DFT-LDA gives the (100) surface of tin antimonide (P4/mmm) (12.4 Å thick) a near-Fermi-level density of states (DOS, window half-width ≈ 0.2 eV) of 0.657 states/eV per atom.